DFT results

crystal, symmetry, functional, intrinsic resistivity at 300 K [μΩ·cm]
TiMoNi, Fmmm, r²SCAN, 50.8